Simulation summary

amorphous Ga-Zn mixed oxide with a molar Ga-to-Zn ratio of 5:1, O atom (bonded to 3 Ga; 2.66 Å from the defect) at an O vacancy with one H 2.4 Å away (charge -1; as H on metal; the missing O was bonded to 3 Ga; the metals nearest to the vacant site are Ga at 1.5 Å, Ga at 1.7 Å, Ga at 2.1 Å, Ga at 3.1 Å and Zn at 3.4 Å) | LAK on r2SCAN geometries (remark: such values missed their lab check; a learned potential made the glass; metals trap two of the electrons) | quadrupole coupling C_Q of ¹⁷O 5.19 MHz
amorphous Ga-Zn mixed oxide with a molar Ga-to-Zn ratio of 1:1, O atom (bonded to 3 Ga; 2.63 Å from the defect) at interstitial H (charge -1; as H on metal; nearest metals Ga at 1.5 Å, Zn at 2.1 Å, Ga at 2.7 Å, Zn at 2.9 Å and Ga at 3.1 Å) | LAK on r2SCAN geometries (remark: such values missed their lab check; a learned potential made the glass; usually not the lowest form at this charge) | quadrupole coupling C_Q of ¹⁷O 4.63 MHz
amorphous Ga-Zn mixed oxide with a molar Ga-to-Zn ratio of 1:2, O atom (bonded to 2 Ga and 1 Zn; 3.61 Å from the defect) at an O vacancy holding one H (charge +1; as H on metal; the missing O was bonded to 1 Ga and 3 Zn; nearest metals Ga at 1.8 Å, Zn at 2.3 Å, Zn at 2.4 Å, Zn at 2.5 Å and Zn at 3.6 Å) | HSE06 on r2SCAN geometries (remark: such values missed their lab check; a learned potential made the glass) | quadrupole coupling C_Q of ¹⁷O 4.78 MHz
amorphous oxide with a metal composition of In:Ga:Zn = 5:1:6, O atom (bonded to 1 In, 1 Ga and 2 Zn; 3.72 Å from the defect) at interstitial H (charge -1; as H on metal; nearest metals Zn at 1.6 Å, In at 2.0 Å, Zn at 2.4 Å, Zn at 2.6 Å and Zn at 3.2 Å) | DFT-r2SCAN (remark: such values missed their lab check; a learned potential made the glass; usually not the lowest form at this charge; includes a lasting rearrangement of the glass) | quadrupole coupling C_Q of ¹⁷O 1.66 MHz | field-gradient asymmetry η 0.55
amorphous In-Zn mixed oxide with a molar In-to-Zn ratio of 1:2, O atom (neighbours Zn at 1.98 Å (which has 4 O), Zn at 2.09 Å (4 O), In at 2.10 Å (4 O), Zn at 2.13 Å (3 O); 2.38 Å from the defect) at an O vacancy with one H 2.5 Å away (charge -1; as H on metal; the missing O was bonded to 1 In and 3 Zn; the metals nearest to the vacant site are In at 1.6 Å, Zn at 1.8 Å, Zn at 1.8 Å, Zn at 2.1 Å and In at 3.4 Å) | LAK on r2SCAN geometries (remark: such values missed their lab check; a learned potential made the glass; it may ionize in a larger cell; metals trap two of the electrons, and in HSE06 such forms are almost never as stable as charge +1) | quadrupole coupling C_Q of ¹⁷O 1.93 MHz | field-gradient asymmetry η 0.50
amorphous oxide with a metal composition of In:Ga:Zn = 1:3:6, O atom (bonded to 1 In, 1 Ga and 1 Zn; 3.34 Å from the defect) at an O vacancy holding one H (charge -1; as H on metal; the missing O was bonded to 1 Ga and 3 Zn; nearest metals Ga at 1.8 Å, Zn at 2.0 Å, Zn at 2.0 Å, Zn at 2.6 Å and In at 3.3 Å) | DFT-r2SCAN (remark: such values missed their lab check; a learned potential made the glass; it may ionize in a larger cell; metals trap two of the electrons, and in HSE06 such forms are almost never as stable as charge +1) | quadrupole coupling C_Q of ¹⁷O 4.09 MHz | field-gradient asymmetry η 0.25
amorphous InGaZnO₄, O atom (bonded to 2 In and 1 Ga; 2.56 Å from the defect) at interstitial H (charge +1; as a hydroxyl; nearest metals Ga at 2.6 Å, In at 2.7 Å, In at 2.7 Å, Ga at 3.0 Å and Zn at 3.4 Å) | DFT-r2SCAN (remark: such values missed their lab check; a learned potential made the glass; includes a lasting rearrangement of the glass) | quadrupole coupling C_Q of ¹⁷O 4.24 MHz | field-gradient asymmetry η 0.77
amorphous In-Ga oxide (In:Ga = 2:1), O atom (of a hydroxyl; neighbours In at 2.22 Å (which has 6 O), In at 2.24 Å (5 O), In at 2.41 Å (4 O); H at 0.989 Å; 0.99 Å from the defect) at interstitial H (charge -1; as a hydroxyl; nearest metals Ga at 2.4 Å, In at 2.5 Å, In at 2.6 Å, In at 2.6 Å and In at 2.9 Å) | DFT-r2SCAN (remark: such values missed their lab check; a learned potential made the glass; it may ionize in a larger cell; metals trap two of the electrons, and in HSE06 such forms are almost never as stable as charge +1) | quadrupole coupling C_Q of ¹⁷O -4.42 MHz | field-gradient asymmetry η 0.10
amorphous oxide with a metal composition of In:Ga:Zn = 3:1:2, O atom (bonded to 2 In and 2 Zn; 3.87 Å from the defect) at interstitial H (charge +1; as a hydroxyl; nearest metals In at 2.4 Å, In at 2.4 Å, Ga at 2.4 Å, Zn at 2.6 Å and Zn at 3.2 Å) | DFT-r2SCAN (remark: such values missed their lab check; a learned potential made the glass; the sign means little, as η is near 1) | quadrupole coupling C_Q of ¹⁷O 2.10 MHz | field-gradient asymmetry η 0.90
amorphous In-Zn mixed oxide with a molar In-to-Zn ratio of 1:3, O atom (bonded to 1 In and 3 Zn; 3.56 Å from the defect) at an O vacancy (charge +2; the missing O was bonded to 1 In and 3 Zn; nearest metals Zn at 2.1 Å, Zn at 2.1 Å, In at 2.5 Å, Zn at 2.8 Å and In at 3.3 Å) | HSE06 on r2SCAN geometries (remark: such values missed their lab check; a learned potential made the glass) | quadrupole coupling C_Q of ¹⁷O -1.49 MHz
amorphous Ga-Zn mixed oxide with a molar Ga-to-Zn ratio of 2:1, O atom (bonded to 3 Ga; 3.58 Å from the defect) at interstitial H (charge -1; as a hydroxyl; nearest metals Ga at 2.5 Å, Zn at 2.5 Å, Zn at 2.5 Å, Zn at 2.6 Å and Ga at 2.7 Å) | LAK on r2SCAN geometries (remark: such values missed their lab check; a learned potential made the glass; metals trap two of the electrons; includes a lasting rearrangement of the glass) | quadrupole coupling C_Q of ¹⁷O 5.67 MHz
amorphous oxide with a metal composition of In:Ga:Zn = 3:1:1, O atom (bonded to 2 In and 1 Ga; 3.11 Å from the defect) at an O vacancy with one H 3.6 Å away (charge -1; as H on metal; the missing O was bonded to 3 In; the metals nearest to the vacant site are Ga at 1.7 Å, In at 1.7 Å, In at 2.3 Å, In at 3.1 Å and In at 3.1 Å) | DFT-r2SCAN (remark: such values missed their lab check; a learned potential made the glass; it may ionize in a larger cell; metals trap two of the electrons, and in HSE06 such forms are almost never as stable as charge +1) | quadrupole coupling C_Q of ¹⁷O 5.00 MHz | field-gradient asymmetry η 0.60
amorphous In-Ga mixed oxide with a molar In-to-Ga ratio of 3:1, O atom (bonded to 4 In; 3.58 Å from the defect) at an O vacancy (charge +2; the missing O was bonded to 2 In and 1 Ga; nearest metals In at 2.3 Å, Ga at 2.3 Å, In at 2.4 Å, Ga at 3.2 Å and In at 3.4 Å) | DFT-r2SCAN (remark: such values missed their lab check; a learned potential made the glass; includes a lasting rearrangement of the glass; the sign means little, as η is near 1) | quadrupole coupling C_Q of ¹⁷O 1.97 MHz | field-gradient asymmetry η 0.98
amorphous In-Ga oxide (In:Ga = 1:1), O atom (bonded to 2 In and 1 Ga; 3.68 Å from the defect) at an O vacancy (charge 0; the missing O was bonded to 1 In and 2 Ga; nearest metals In at 1.5 Å, Ga at 1.8 Å, Ga at 2.5 Å, Ga at 3.0 Å and Ga at 3.6 Å) | HSE06 on r2SCAN geometries (remark: such values missed their lab check; a learned potential made the glass) | quadrupole coupling C_Q of ¹⁷O 4.29 MHz
amorphous oxide with a metal composition of In:Ga:Zn = 10:1:1, O atom (bonded to 3 In at 2.05 to 2.12 Å), defect-free, quenched sample 7 | r2SCAN with semicore states (remark: such values missed their lab check; a learned potential made the glass) | quadrupole coupling C_Q of ¹⁷O -5.04 MHz
amorphous In-Ga-Zn oxide (In:Ga:Zn = 2:3:1), O atom (bonded to 1 In and 2 Ga; 3.22 Å from the defect) at an O vacancy with one H 2.1 Å away (charge -1; as H on metal; the missing O was bonded to 1 In and 2 Ga; the metals nearest to the vacant site are Ga at 1.6 Å, Ga at 1.6 Å, In at 2.3 Å, Ga at 3.5 Å and Ga at 3.8 Å) | LAK on r2SCAN geometries (remark: such values missed their lab check; a learned potential made the glass; metals trap two of the electrons, and in HSE06 such forms are almost never as stable as charge +1) | quadrupole coupling C_Q of ¹⁷O 5.85 MHz
amorphous oxide with a metal composition of In:Ga:Zn = 1:1:4, O atom (bonded to 3 Zn; 3.92 Å from the defect) at interstitial H (charge -1; as a hydroxyl; nearest metals Zn at 2.4 Å, Ga at 2.6 Å, Zn at 2.6 Å, Ga at 2.7 Å and Zn at 2.8 Å) | DFT-r2SCAN (remark: such values missed their lab check; a learned potential made the glass; the structure isn't a minimum in HSE06; it may ionize in a larger cell; metals trap two of the electrons, and in HSE06 such forms are almost never as stable as charge +1; includes a lasting rearrangement of the glass) | quadrupole coupling C_Q of ¹⁷O 4.60 MHz | field-gradient asymmetry η 0.66
amorphous In-Ga mixed oxide with a molar In-to-Ga ratio of 1:2, O atom (bonded to 2 In and 2 Ga at 1.84 to 2.38 Å), defect-free, quenched sample 8 | LAK on r2SCAN geometries (remark: such values missed their lab check; a learned potential made the glass) | quadrupole coupling C_Q of ¹⁷O 3.46 MHz
amorphous oxide with a metal composition of In:Ga:Zn = 1:2:1, O atom (bonded to 2 Ga and 1 Zn; 2.80 Å from the defect) at an O vacancy holding one H (charge -1; as H on metal; the missing O was bonded to 2 In, 1 Ga and 1 Zn; nearest metals Zn at 1.9 Å, In at 2.3 Å, In at 2.3 Å, Ga at 2.5 Å and In at 3.4 Å) | HSE06 on r2SCAN geometries (remark: such values missed their lab check; a learned potential made the glass; it may ionize in a larger cell; metals trap two of the electrons, and in HSE06 such forms are almost never as stable as charge +1) | quadrupole coupling C_Q of ¹⁷O 6.20 MHz
amorphous In-Ga mixed oxide with a molar In-to-Ga ratio of 1:5, O atom (bonded to 1 In and 2 Ga; 3.71 Å from the defect) at interstitial H (charge +1; as a hydroxyl; nearest metals Ga at 2.4 Å, Ga at 2.5 Å, Ga at 2.6 Å, In at 2.8 Å and Ga at 2.8 Å) | LAK on r2SCAN geometries (remark: such values missed their lab check; a learned potential made the glass) | quadrupole coupling C_Q of ¹⁷O 4.15 MHz
amorphous Ga2O3, O atom (bonded to 3 Ga; 3.78 Å from the defect) at interstitial H (charge +1; as a hydroxyl; nearest metals Ga at 2.3 Å, Ga at 2.6 Å, Ga at 2.7 Å, Ga at 2.7 Å and Ga at 2.9 Å) | DFT-r2SCAN (remark: such values missed their lab check; a learned potential made the glass) | quadrupole coupling C_Q of ¹⁷O 3.42 MHz | field-gradient asymmetry η 0.76
amorphous oxide with a metal composition of In:Ga:Zn = 4:1:1, O atom (bonded to 3 In and 1 Zn; 3.15 Å from the defect) at interstitial H (charge -1; as a hydroxyl; nearest metals Zn at 2.3 Å, In at 2.6 Å, In at 2.6 Å, Zn at 2.9 Å and In at 3.0 Å) | LAK on r2SCAN geometries (remark: such values missed their lab check; a learned potential made the glass; it may ionize in a larger cell; metals trap two of the electrons, and in HSE06 such forms are almost never as stable as charge +1) | quadrupole coupling C_Q of ¹⁷O -2.10 MHz
amorphous In-Ga-Zn oxide (In:Ga:Zn = 5:1:3), O atom (bonded to 2 In and 2 Zn at 1.99 to 2.27 Å) (the lower in coupling of 2 such), defect-free, quenched sample 5 | LAK on r2SCAN geometries (remark: such values missed their lab check; a learned potential made the glass) | quadrupole coupling C_Q of ¹⁷O -1.46 MHz
amorphous In-Zn oxide (In:Zn = 1:1), O atom (bonded to 4 In; 2.80 Å from the defect) at an O vacancy holding two H (charge +2; as one H on metal and a hydroxyl; the missing O was bonded to 2 In and 2 Zn; nearest metals Zn at 1.9 Å, In at 2.1 Å, Zn at 2.6 Å, In at 3.0 Å and In at 3.6 Å) | LAK on r2SCAN geometries (remark: such values missed their lab check; a learned potential made the glass) | quadrupole coupling C_Q of ¹⁷O 1.49 MHz